Calculated properties

gamma-GaSe [R3m]
functional: rev-vdW-DF2
formation energy: -0.56 eV/atom
expt.: GaSe (phase not stated): formation enthalpy -38 kcal/mol (298 K)

tetragonal SrTiO₃
functional: PBE
remark: doubtful: it includes the strain energy of another functional's geometry
formation energy: -3.11 eV/atom
expt.: SrTiO3 (Pm-3m): formation enthalpy -1680.7 kJ/mol (298 K)

Mo₃S₄Se₂ [Cm], nanosheet, 1-layer slab
functional: r2SCAN+D3(BJ)-ATM
remark: doubtful: it includes the strain energy of another functional's geometry
formation energy: -0.90 eV/atom

NaBiF₆ [Fm3̄m]
functional: r2SCAN
formation energy: -2.32 eV/atom

InGaAlAs₃ [P6₃mc]
functional: LDA
remark: doubtful: it includes the strain energy of another functional's geometry
formation energy: -0.30 eV/atom

ZrSnO4 [I41/a]
functional: SevenNet-l3i5 (machine-learned potential)
formation energy: -2.41 eV/atom

Ru₂CoAl₃ [Cmmm]
functional: r2SCAN
formation energy: -0.66 eV/atom

ScGaN2 [R-3m]
functional: LDA
formation energy: -1.31 eV/atom

Pt₂STe₂Se [P3m1]
functional: r2SCAN+rVV10
remark: doubtful: it includes the strain energy of another functional's geometry
formation energy: -0.41 eV/atom

CsRbZrF₆ [P3m1]
functional: PET-MAD-S 1.6 (machine-learned potential)
formation energy: -3.71 eV/atom

WMoSSe3 [Pmn21], sheet, 1 layer
functional: LDA
remark: doubtful: it includes the strain energy of another functional's geometry
formation energy: -0.71 eV/atom

CuPdSn8 [C222]
functional: PBEsol
formation energy: -0.16 eV/atom

GeSi₅ [Imm2]
functional: PBE
formation energy: 0.01 eV/atom

beta-LiAlO₂
functional: r2SCAN
formation energy: -3.03 eV/atom
expt.: LiAlO2 (phase not stated): formation enthalpy -1190 kJ/mol, or -3.083 eV/atom (298 K)

Sn3Se2S4 [P-1]
functional: LDA
remark: doubtful: it includes the strain energy of another functional's geometry
formation energy: -0.46 eV/atom

WSn₂ [P6₂22]
functional: PBE
formation energy: 0.54 eV/atom